{"compound": "Hf10Ga3Sb3", "space_group": "P-62m", "method": "r2SCAN", "rigidity modulus [GPa]": 62, "Young modulus [GPa]": 159}
{"compound": "Tl5Hg2I4Br5", "space_group": "I4/mcm", "method": "r²SCAN+rVV10", "rigidity modulus [GPa]": 8, "Young modulus [GPa]": 21}